Simulation summary

| formula | symmetry | theory | result |
|---|---|---|---|
| Hf2MoAl3 | R-3m | rMS-RPBEl | formation energy -0.39 eV atom⁻¹ |
| Al2BPAs2 | P3m1 | MACE-MPA-0 (machine-learned potential) | lowest zone-centre optic mode frequency (negative when imaginary) 70.16 cm⁻¹ |